Formula & Symmetry & Method & Result \\
\hline
trigonal Be$_{10}$Mo$_{2}$C$_{7}$ & P$\bar{3}$m1 & r²SCAN & volume per atom 7.4 A^3/atom \\
AuTiS2 & R-3m & r²SCAN & magnetic moment per atom 0.00 μB/atom \\
NbOsB & Pmma & PBE & mass density 13.09 g/cm3; ΔE vs. competing phases 22 meV per atom; atomisation energy per atom 7.73 eV/atom; density of states at the Fermi level 0.52 per eV per atom \\
hexagonal Ag$_{2}$CsH$_{3}$ & P$\bar{6}$2m & r²SCAN & E$_{f}$ 0.01 eV/atom \\
monoclinic Au$_{3}$Fe$_{2}$Na$_{5}$O$_{10}$ & C2/m & r2SCAN+U & theoretical E$_{gap}$ 0.90 eV \\
BaCdV2O6 & Fm-3m & r²SCAN & E$_{f}$ -2.44 eV/atom \\
SrEuCu4O4 & I-4m2 & r²SCAN & volume per atom 14.4 A^3/atom \\
tetragonal Tc$_{4}$N$_{3}$ & I4/mmm & r²SCAN & theoretical E$_{gap}$ 0.00 eV \\
triclinic CuAg$_{3}$F$_{6}$ & P$\bar{1}$ & r2SCAN+rVV10 & max. atomic moment 1.07 Bohr magnetons; magnetization 0.00 T; E(lowest non-FM order) − E(FM) -18 meV per magnetic atom \\
Be2MoF6 & Amm2 & r2SCAN+U & magnetic moment per atom 0.00 μB/atom \\
rhombohedral lithium cyanate (LiOCN) & R3m & r2SCAN+rVV10 & mass density 1.93 g/cm3; ΔE vs. competing phases 99 meV per atom; atomisation energy per atom 5.34 eV/atom \\
tetragonal Be$_{2}$Ir & P4/nmm & r²SCAN & magnetic moment per atom 0.00 μB/atom \\